First-principles data

With HSE06 on r²SCAN geometries, we obtain for an O atom (bonded to 2 Ga and 1 Zn; 2.18 Å from the defect) at interstitial H (charge +1; as a hydroxyl; nearest metals Ga at 2.5 Å, In at 2.6 Å, In at 2.8 Å, Zn at 2.8 Å and Ga at 2.8 Å) in amorphous InGaZnO4 (remark: such values missed their lab check; a learned potential made the glass) a nuclear quadrupole coupling constant C_Q of ¹⁷O of -3.21 MHz.
Calculations on an O atom (bonded to 1 In and 2 Ga; 3.34 Å from the defect) at interstitial H (charge +1; as a hydroxyl; nearest metals Ga at 2.4 Å, Ga at 2.5 Å, In at 2.6 Å, In at 2.9 Å and In at 3.1 Å) in amorphous In-Ga oxide (In:Ga = 1:2) with LAK on r²SCAN geometries (remark: such values missed their lab check; a learned potential made the glass) yield a nuclear quadrupole coupling constant C_Q of ¹⁷O of 4.52 MHz.
Calculations on an O atom (bonded to 2 Ga and 1 Zn; 3.78 Å from the defect) at interstitial H (charge -1; as H on metal; nearest metals Zn at 1.6 Å, In at 2.1 Å, Zn at 2.5 Å, Ga at 2.5 Å and Zn at 3.2 Å) in amorphous multicomponent oxide with In, Ga and Zn cations in a mole ratio of 2:1:2 with HSE06 on r²SCAN geometries (remark: such values missed their lab check; a learned potential made the glass; usually not the lowest form at this charge; includes a lasting rearrangement of the glass) yield a nuclear quadrupole coupling constant C_Q of ¹⁷O of 4.91 MHz.
With HSE06 on r²SCAN geometries, we obtain for an O atom (bonded to 1 In and 2 Ga; 3.18 Å from the defect) at interstitial H (charge +1; as a hydroxyl; nearest metals Ga at 2.4 Å, In at 2.7 Å, Ga at 2.8 Å, In at 2.9 Å and In at 3.1 Å) in amorphous indium-gallium oxide (1:1 In:Ga) (remark: such values missed their lab check; a learned potential made the glass; includes a lasting rearrangement of the glass) a nuclear quadrupole coupling constant C_Q of ¹⁷O of 4.14 MHz.
Calculations on an O atom (bonded to 2 In, 1 Ga and 1 Zn; 2.85 Å from the defect) at an O vacancy holding one H (charge +1; as H on metal; the missing O was bonded to 1 In, 1 Ga and 2 Zn; nearest metals Ga at 1.7 Å, Zn at 2.1 Å, In at 2.5 Å, Zn at 2.8 Å and Zn at 3.5 Å) in amorphous multicomponent oxide with In, Ga and Zn cations in a mole ratio of 4:2:3 with HSE06 on r²SCAN geometries (remark: such values missed their lab check; a learned potential made the glass; the sign means little, as η is near 1) yield a nuclear quadrupole coupling constant C_Q of ¹⁷O of 3.03 MHz.
With LAK on r²SCAN geometries, we obtain for an O atom (bonded to 1 In and 3 Zn; 2.58 Å from the defect) at interstitial H (charge -1; as H on metal; nearest metals Zn at 1.6 Å, Zn at 1.7 Å, Zn at 2.4 Å, Zn at 2.6 Å and Zn at 3.1 Å) in amorphous indium-zinc oxide (1:5 In:Zn) (remark: such values missed their lab check; a learned potential made the glass; usually not the lowest form at this charge) a nuclear quadrupole coupling constant C_Q of ¹⁷O of 4.64 MHz.
With r2SCAN, we obtain for an O atom (bonded to 3 Ga at 1.86 to 1.94 Å) (the 3rd highest in coupling of 3 such) in amorphous Ga2O3 (quenched structure 2, no defects) (remark: such values missed their lab check; a learned potential made the glass) a nuclear quadrupole coupling constant C_Q of ¹⁷O of 5.70 MHz and a η_Q of 0.34.
Calculations on an O atom (bonded to 1 Ga and 3 Zn at 1.87 to 2.21 Å) in amorphous In-Ga-Zn oxide (In:Ga:Zn = 1:1:2) (defect-free, quenched sample 3) with r²SCAN with semicore states (remark: such values missed their lab check; a learned potential made the glass) yield a nuclear quadrupole coupling constant C_Q of ¹⁷O of -4.57 MHz.
Calculations on an O atom (bonded to 2 In and 1 Ga; 1.73 Å from the defect) at an O vacancy holding two H (charge +2; as one H on metal and a hydroxyl; the missing O was bonded to 2 In and 1 Zn; nearest metals In at 2.0 Å, In at 2.1 Å, Zn at 2.3 Å, In at 3.2 Å and Zn at 3.3 Å) in amorphous multicomponent oxide with In, Ga and Zn cations in a mole ratio of 5:1:3 with r2SCAN (remark: such values missed their lab check; a learned potential made the glass) yield a nuclear quadrupole coupling constant C_Q of ¹⁷O of 3.10 MHz and a η_Q of 0.62.
With LAK on r²SCAN geometries, we obtain for an O atom (bonded to 2 In and 2 Zn; 3.63 Å from the defect) at an O vacancy holding two H (charge 0; as two H on metals; the missing O was bonded to 2 In and 2 Zn; nearest metals Zn at 1.9 Å, Zn at 2.3 Å, In at 2.4 Å, In at 2.6 Å and Zn at 2.7 Å) in amorphous In-Zn oxide (In:Zn = 1:3) (remark: such values missed their lab check; a learned potential made the glass; includes a lasting rearrangement of the glass) a nuclear quadrupole coupling constant C_Q of ¹⁷O of -1.27 MHz.
Calculations on an O atom (bonded to 3 In and 1 Ga; 3.87 Å from the defect) at an O vacancy (charge 0; the missing O was bonded to 4 In; nearest metals In at 1.9 Å, In at 2.1 Å, In at 2.2 Å, In at 2.6 Å and In at 3.6 Å) in amorphous indium-gallium oxide (2:1 In:Ga) with LAK on r²SCAN geometries (remark: such values missed their lab check; a learned potential made the glass; it may ionize in a larger cell) yield a nuclear quadrupole coupling constant C_Q of ¹⁷O of -1.84 MHz.
With HSE06 on r²SCAN geometries, we obtain for an O atom (bonded to 2 In, 1 Ga and 1 Zn; 2.45 Å from the defect) at interstitial H (charge -1; as H on metal; nearest metals Zn at 1.8 Å, In at 1.8 Å, In at 2.8 Å, Ga at 2.9 Å and In at 3.0 Å) in amorphous multicomponent oxide with In, Ga and Zn cations in a mole ratio of 4:1:1 (remark: such values missed their lab check; a learned potential made the glass; usually not the lowest form at this charge) a nuclear quadrupole coupling constant C_Q of ¹⁷O of 2.22 MHz.
Calculations on an O atom (bonded to 2 In and 1 Ga at 1.85 to 2.08 Å) in amorphous multicomponent oxide with In, Ga and Zn cations in a mole ratio of 3:1:2 (quenched structure 5, no defects) with r²SCAN with semicore states (remark: such values missed their lab check; a learned potential made the glass) yield a nuclear quadrupole coupling constant C_Q of ¹⁷O of 4.81 MHz.
Calculations on an O atom (bonded to 1 In and 3 Zn at 1.98 to 2.12 Å) in amorphous multicomponent oxide with In, Ga and Zn cations in a mole ratio of 2:1:1 (quenched structure 6, no defects) with LAK on r²SCAN geometries (remark: such values missed their lab check; a learned potential made the glass) yield a nuclear quadrupole coupling constant C_Q of ¹⁷O of -1.73 MHz.
With HSE06 on r²SCAN geometries, we obtain for an O atom (bonded to 2 In and 1 Zn; to 3 In and 1 Zn without the defect; 2.30 Å from the defect) at an O vacancy (charge +2; the missing O was bonded to 3 In and 1 Zn; nearest metals In at 2.5 Å, In at 2.5 Å, In at 2.6 Å, Zn at 2.7 Å and In at 3.3 Å) in amorphous multicomponent oxide with In, Ga and Zn cations in a mole ratio of 10:1:1 (remark: such values missed their lab check; a learned potential made the glass) a nuclear quadrupole coupling constant C_Q of ¹⁷O of 4.95 MHz.
Calculations on an O atom (bonded to 2 Ga and 1 Zn; 3.27 Å from the defect) at an O vacancy holding two H (charge 0; as two H on metals; the missing O was bonded to 2 Ga and 1 Zn; nearest metals Ga at 1.8 Å, Zn at 1.9 Å, Ga at 2.2 Å, Zn at 3.2 Å and Ga at 3.2 Å) in amorphous gallium-zinc oxide (1:1 Ga:Zn) with r2SCAN (remark: such values missed their lab check; a learned potential made the glass) yield a nuclear quadrupole coupling constant C_Q of ¹⁷O of 4.90 MHz and a η_Q of 0.41.
With r2SCAN, we obtain for an O atom (bonded to 2 In and 2 Zn at 1.97 to 2.20 Å) (the lower in coupling of 2 such) in amorphous In-Zn oxide (In:Zn = 1:2) (defect-free, quenched sample 1) (remark: such values missed their lab check; a learned potential made the glass) a nuclear quadrupole coupling constant C_Q of ¹⁷O of 1.26 MHz and a η_Q of 0.69.
With LAK on r²SCAN geometries, we obtain for an O atom (bonded to 1 Ga and 2 Zn; 2.07 Å from the defect) at interstitial H (charge +1; as a hydroxyl; nearest metals Zn at 2.3 Å, Zn at 2.5 Å, Zn at 2.5 Å, In at 2.6 Å and Ga at 2.7 Å) in amorphous multicomponent oxide with In, Ga and Zn cations in a mole ratio of 1:1:4 (remark: such values missed their lab check; a learned potential made the glass) a nuclear quadrupole coupling constant C_Q of ¹⁷O of 4.73 MHz.
Calculations on an O atom (bonded to 1 Ga and 3 Zn; 3.77 Å from the defect) at interstitial H (charge -1; as a hydroxyl; nearest metals Ga at 2.4 Å, Zn at 2.5 Å, Zn at 2.5 Å, Zn at 2.6 Å and Zn at 3.0 Å) in amorphous gallium-zinc oxide (1:5 Ga:Zn) with LAK on r²SCAN geometries (remark: such values missed their lab check; a learned potential made the glass; it may ionize in a larger cell; metals trap two of the electrons, and in HSE06 such forms are almost never as stable as charge +1; includes a lasting rearrangement of the glass) yield a nuclear quadrupole coupling constant C_Q of ¹⁷O of 1.63 MHz.
With r²SCAN with semicore states, we obtain for an O atom (bonded to 3 In and 1 Zn at 1.99 to 2.20 Å) in amorphous In-Ga-Zn oxide (In:Ga:Zn = 5:1:6) (defect-free, quenched sample 3) (remark: such values missed their lab check; a learned potential made the glass; the sign means little, as η is near 1) a nuclear quadrupole coupling constant C_Q of ¹⁷O of 1.75 MHz.
Calculations on an O atom (bonded to 3 Ga; 3.27 Å from the defect) at an O vacancy (charge 0; the missing O was bonded to 3 Ga; nearest metals Ga at 1.6 Å, Ga at 1.6 Å, Ga at 2.3 Å, Ga at 3.3 Å and Ga at 3.7 Å) in amorphous gallium-zinc oxide (5:1 Ga:Zn) with r2SCAN (remark: such values missed their lab check; a learned potential made the glass) yield a nuclear quadrupole coupling constant C_Q of ¹⁷O of 6.11 MHz and a η_Q of 0.20.
Calculations on an O atom (bonded to 1 In and 3 Zn; 3.99 Å from the defect) at interstitial H (charge +1; as a hydroxyl; nearest metals Zn at 2.4 Å, Zn at 2.5 Å, In at 2.6 Å, Zn at 2.7 Å and Zn at 3.0 Å) in amorphous multicomponent oxide with In, Ga and Zn cations in a mole ratio of 1:3:2 with r2SCAN (remark: such values missed their lab check; a learned potential made the glass) yield a nuclear quadrupole coupling constant C_Q of ¹⁷O of -3.07 MHz and a η_Q of 0.54.
Calculations on an O atom (bonded to 3 Ga; 3.51 Å from the defect) at interstitial H (charge -1; as a hydroxyl; nearest metals Ga at 2.4 Å, In at 2.5 Å, Ga at 3.0 Å, In at 3.3 Å and Ga at 3.3 Å) in amorphous multicomponent oxide with In, Ga and Zn cations in a mole ratio of 1:2:1 with r2SCAN (remark: such values missed their lab check; a learned potential made the glass; metals trap two of the electrons, and in HSE06 such forms are almost never as stable as charge +1; includes a lasting rearrangement of the glass) yield a nuclear quadrupole coupling constant C_Q of ¹⁷O of 5.35 MHz and a η_Q of 0.83.
Calculations on an O atom (bonded to 2 In and 1 Ga at 1.83 to 2.18 Å) in amorphous indium-gallium oxide (3:1 In:Ga) (quenched structure 4, no defects) with HSE06 on r²SCAN geometries (remark: such values missed their lab check; a learned potential made the glass) yield a nuclear quadrupole coupling constant C_Q of ¹⁷O of 3.56 MHz.
With r²SCAN with semicore states, we obtain for an O atom (bonded to 4 In at 2.11 to 2.21 Å) (the lower in coupling of 2 such) in amorphous In2O3 (quenched structure 2, no defects) (remark: such values missed their lab check; a learned potential made the glass; the sign means little, as η is near 1) a nuclear quadrupole coupling constant C_Q of ¹⁷O of 1.28 MHz.
Calculations on an O atom (bonded to 3 In and 1 Ga at 1.93 to 2.35 Å) (the higher in coupling of 2 such) in amorphous multicomponent oxide with In, Ga and Zn cations in a mole ratio of 3:1:1 (quenched structure 2, no defects) with HSE06 on r²SCAN geometries (remark: such values missed their lab check; a learned potential made the glass; the sign means little, as η is near 1) yield a nuclear quadrupole coupling constant C_Q of ¹⁷O of 1.23 MHz.
Calculations on an O atom (bonded to 3 Ga; 3.07 Å from the defect) at an O vacancy (charge 0; the missing O was bonded to 3 Ga; nearest metals Ga at 1.4 Å, Ga at 1.6 Å, Ga at 2.3 Å, Zn at 3.2 Å and Ga at 3.3 Å) in amorphous gallium-zinc oxide (2:1 Ga:Zn) with LAK on r²SCAN geometries (remark: such values missed their lab check; a learned potential made the glass) yield a nuclear quadrupole coupling constant C_Q of ¹⁷O of 5.57 MHz.